{"compound": "CsC10", "space_group": "Im-3", "method": "DFT-HSE06", "calculated band gap [eV]": 0.89}